| Compound | Symmetry | System | Theory | Lowest ω_opt(Γ) (< 0 if imaginary) [cm⁻¹] |
|---|---|---|---|---|
| InGa3As3Sb | #6 | lattice parameters set to InGa3P3Sb values | DFT (r2SCAN) | 31.99 |
| Sr2FeO2F2 | #139 | - | HSE03 | 118.6 |